With transition-state theory on ωB97M-V//r2SCAN+rVV10, we obtain for ethanol adsorbed on amorphous SiO₂ with 4.1 OH/nm² (A = 1.45 nm² per cell) (remark: not checked against measurements; one patch of a glass that a learned potential made; the slab has a lower form) a Arrhenius activation energy of molecular desorption (250 °C) of 0.86 eV, a log10 of the rate constant of molecular desorption in s⁻¹ (150 °C) of 6.7, a log10 of the rate constant of molecular desorption in s⁻¹ (250 °C) of 8.7, a log10 of the rate constant of molecular desorption in s⁻¹ (350 °C) of 10.0 and a log10 of the rate constant of molecular desorption in s⁻¹ (450 °C) of 10.9.
Calculations on Mo(CO)6 adsorbed on a full inhibitor layer of 2,2,6,6-tetramethyl-3,5-heptanedione (enol) (bound by Hthd → C11H19O2* + ½ H2; 1.3 per nm²), less one molecule per cell, on bare W(110) slab (A = 1.48 nm² per cell) with transition-state theory on optB88-vdW//r2SCAN+rVV10 (remark: not checked against measurements; the adsorbed molecule has taken so much charge that it has all but reacted; with estimated vibrations) yield a Arrhenius activation energy of molecular desorption (250 °C) of 4.80 eV, a log10 of the rate constant of molecular desorption in s⁻¹ (150 °C) of -37.7, a log10 of the rate constant of molecular desorption in s⁻¹ (250 °C) of -26.7 and a log10 of the rate constant of molecular desorption in s⁻¹ (350 °C) of -19.3.
Calculations on bis(cyclopentadienyl)ruthenium adsorbed on a full inhibitor layer of acetic acid (bound by AcOH → C2H3O2* + ½ H2; 5.6 per nm²) on clean TiN (100) facet (A = 1.78 nm² per cell) with transition-state theory on optB88-vdW//r2SCAN+rVV10 (remark: not checked against measurements; with estimated vibrations) yield a Arrhenius activation energy of molecular desorption (250 °C) of 0.51 eV, a log10 of the rate constant of molecular desorption in s⁻¹ (150 °C) of 10.2, a log10 of the rate constant of molecular desorption in s⁻¹ (250 °C) of 11.4 and a log10 of the rate constant of molecular desorption in s⁻¹ (350 °C) of 12.1.
With transition-state theory on optB88-vdW//r2SCAN+rVV10, we obtain for MoO2Br2 adsorbed on a full inhibitor layer of acetylacetone (enol) (bound by Hacac + NH2* → C5H7O2* + NH3; 3.4 per nm²), less one molecule per cell, on amorphous Si3N4 with 4.3 NH2 and 4.3 NH per nm² (1.16 nm² cell) (remark: not checked against measurements; one patch of a glass that a learned potential made; the slab has a lower form; with estimated vibrations) a Arrhenius activation energy of molecular desorption (400 °C) of 1.01 eV, a log10 of the rate constant of molecular desorption in s⁻¹ (250 °C) of 7.5, a log10 of the rate constant of molecular desorption in s⁻¹ (400 °C) of 9.7 and a log10 of the rate constant of molecular desorption in s⁻¹ (550 °C) of 11.0.